Computed values

Zn4S3 (space group P-43m) by r2SCAN meta-GGA → formation energy per atom -0.6 eV/atom
CaPtGe3 (space group I4mm) by r2SCAN meta-GGA → formation energy per atom -0.6 eV/atom
La3V2N6 (space group I4/mmm) by r2SCAN meta-GGA → formation energy per atom -1.5 eV/atom
InGeSbO6 (space group P312) by r2SCAN meta-GGA → formation energy per atom -1.7 eV/atom
cubic Laves phase ThMg2 by r2SCAN meta-GGA → formation energy per atom 0.0 eV/atom [experimental value: ThMg2 (phase not stated): formation enthalpy -7.5 kcal/mol (298 K)]
SrMgP2O7 (space group P-1) by r2SCAN+rVV10 → formation energy per atom -2.9 eV/atom
chalcopyrite MgSiAs2 (space group I-42d) by r2SCAN meta-GGA → formation energy per atom -0.4 eV/atom
LaAcAl2O6 (space group Fm-3m) by r2SCAN meta-GGA → formation energy per atom -3.6 eV/atom
Na3MgH5 (space group P4/mbm) by r2SCAN meta-GGA → formation energy per atom -0.3 eV/atom
Mg3Ti2O5 (space group P-3m1) by r2SCAN meta-GGA → formation energy per atom -2.9 eV/atom
GdSbO2Br2 (space group P4mm) by r2SCAN+rVV10 → formation energy per atom -2.2 eV/atom
CaAu (space group P21/m) by DFT (PBE) → formation energy per atom -0.8 eV/atom
CaGe2P2 (space group R-3m) by r2SCAN+rVV10 → formation energy per atom -0.5 eV/atom
Pt2ZnSi (space group P6_3/mmc) by r2SCAN meta-GGA → formation energy per atom -0.6 eV/atom
Li12MgTa4O17 (space group I4/m) by r2SCAN+rVV10 → formation energy per atom -2.7 eV/atom
Ca3Co2Al4Si7 (space group P-3m1) by r2SCAN meta-GGA → formation energy per atom -0.4 eV/atom
ZrSeS (space group C2/m) by r2SCAN+rVV10 → formation energy per atom -1.6 eV/atom
RaAuBi (space group I4_1md) by r2SCAN+rVV10 → formation energy per atom -0.8 eV/atom
Pd5GeTe2 (space group I4/mmm) by r2SCAN+rVV10 → formation energy per atom -0.4 eV/atom
HgPd3Te2 (space group P-3m1) by r2SCAN+rVV10 → formation energy per atom -0.2 eV/atom
Ba2Mg4Bi3Sb (space group P3m1) by HSE06 hybrid DFT → formation energy per atom -0.8 eV/atom
Ti4Sn3C2 (space group P-6m2) by r2SCAN meta-GGA → formation energy per atom -0.7 eV/atom
SbTe3 (space group C2) by r2SCAN+rVV10 → formation energy per atom -0.1 eV/atom
La4Ni2CdSn (space group I4/mcm) by r2SCAN meta-GGA → formation energy per atom -0.5 eV/atom